DFT results

1. free-standing ZrO₂ slab (parent phase: polar orthorhombic Pca21, orientation: (011), cation layers: 4), Ps along c, 1 × (F⁻ adsorbed on the + face, F replacing O on the − face) per cell of area 38 Å²: HSE06 on r2SCAN+rVV10 geometries (remark: not checked against measurements) surface energy (mean of both faces, relative to the crystal and free HF and H2O at 0 K) 0.72 J/m², energy relative to the bulk monoclinic (P21/c) phase and free HF and H2O at 0 K 490.0 meV per cation, energy of the crystal that it was cut from relative to the bulk monoclinic (P21/c) phase 62.7 meV per cation, vacuum level at the polarization's positive face minus that at its negative face 1.92 eV